Ca2MgSi2O7 (space group P-421m), Au substituting for Mg, 1 in 4 / DFT-PBEsol / substitutional energy 7.44 eV
LaCaAsSe (space group No. 160) / DFT-HSE06 / conduction-band effective mass 0.33 m₀
VCrCsCl6 (space group No. 149), neutral interstitial Li, 27 atoms per supercell, pure elements as reference / r2SCAN+rVV10 / E_f -1.87 eV
SrHOI (space group No. 12), La on the Sr site, 1 out of 8 / DFT-HSE06 / calculated largest gap near EF 4.433 eV / calculated HOMO-LUMO gap 0.354 eV / total spin moment ms of the cell 1 μ_B / maximum site-projected spin moment 0.274 μ_B
Pd2F5 (space group P-1), neutral F vacancy (site 5 of 5), 28-atom cell, F-rich / DFT-PBEsol / E_f 2.74 eV
C15 TiCo2 (space group Fd-3m), Al substituting for Ti, 1 in 8 / DFT-r2SCAN / density of states within about 0.4 eV of the Fermi energy 1.330 states/eV per atom
Cd4Mg2Se2S3Te (space group No. 8) / MS0 (remark: doubtful: it includes the strain energy of another functional's geometry) / ΔEf -0.85 eV per atom
Fe4HfGe2 (space group No. 136) / SevenNet-l3i5 (machine-learned potential) / ΔEf -0.31 eV per atom
SiGe (space group No. 187), (0001) surface plane, H-terminated 12.9 Å slab / DFT-r2SCAN / ionization potential 4.49 eV
stannite SnHgCu2S4, Ni on the Cu site, 1 out of 8 / DFT-r2SCAN / substitutional energy 0.54 eV
TiGeSe4 (space group I41/a) / PET-MAD-S 1.6 (machine-learned potential) / C44 17.49 GPa / Γ-point frequency of the computational cell's topmost phonon branch 252.1 1/cm / Poisson's ratio νH in the Hill approximation 0.362 / vL (polycrystal) 4.611 km/s / vt (polycrystal) 2.143 km/s / θD from elastic constants 258.2 K
Al3CuY3Si2 (space group No. 157), Cd on the Al site, 1 out of 9 / r2SCAN+SOC / density of states within about 0.4 eV of the Fermi energy 0.396 states/eV per atom
Zn3Hg2Te5 (space group No. 160), (11-20) surface plane, t_film = 4.4 Å / DFT-HSE06 / mean nearest-neighbour distance 2.622 Å / slab thickness between the outermost nuclei 2.937 Å / shortest nearest-neighbor distance 2.579 Å
Cd3PbSe2Te2 (space group No. 38), (010) surface plane, t_film = 5.0 Å / DFT-HSE06 / electron affinity χ 3.98 eV
Ga3InPd8Sr4 (space group No. 42) / PET-OMat-S (machine-learned potential) / bulk modulus K 49 GPa
LaNiGa (space group P63/mmc) / HSEsol / density of states within about 0.2 eV of the Fermi energy 0.751 states/eV per atom
Ba4PdZn3 (space group Pmm2) / DFT-PBEsol / density of states within about 0.4 eV of the Fermi energy 0.851 states/eV per atom
BaSrAg2P2 (space group P-3m1), Ge substituting for P, 1 in 8 / EV93 (remark: doubtful: the moment doesn't fit the electron count, so bands are partly filled on this k-mesh) / total spin moment ms of the cell 0.527 μ_B / maximum site-projected spin moment 0.078 μ_B
InIr4Se8 (space group No. 119), Rh on the Ir site, 1 out of 8 / DFT-PBEsol / density of states within about 0.4 eV of the Fermi energy 0.472 states/eV per atom
TaHf2Se6 (space group No. 12), two-dimensional crystal, 2L / r2SCAN+D3(BJ) / energy of cleavage 0.37 J m-2
Tl5Br4I (space group No. 12), (110) surface plane, t_film = 8.9 Å / mBEEF (remark: doubtful: it includes the strain energy of another functional's geometry) / surface energy per unit area 0.17 J m-2
Al5AgCo4 (space group No. 123), (110) surface plane, t_film = 8.0 Å / DFT-r2SCAN / surface energy per unit area 2.09 J m-2
NiHf2P (space group No. 11), (010) surface plane, t_film = 7.1 Å / DFT-r2SCAN / WF 3.76 eV
Cu2AlGaTe4 (space group C2) / DFT-r2SCAN (remark: doubtful) / conduction-band effective mass 0.23 m₀